Simulation summary

r2SCAN predicts that an In atom (bonded to 5 O and 1 H; to 5 O without the defect; 1.98 Å from the defect) at interstitial H (charge -1; as H on metal; nearest metals Zn at 1.7 Å, In at 2.0 Å, Zn at 2.1 Å, Ga at 2.7 Å and Ga at 3.4 Å) in amorphous InGaZnO4 (cooled at 270 K/ps) (remark: such values missed their lab check, which had only other elements; a learned potential made the glass; usually not the lowest form at this charge) has a quadrupole coupling C_Q of ¹¹⁵In of -112 MHz and a field-gradient asymmetry η of 0.78.